Calculated properties

compound; symmetry; functional; remark; highest optical phonon frequency at Γ [cm^-1]
LiK2AgO2; I4/mmm; PBEsol; without LO-TO splitting; 803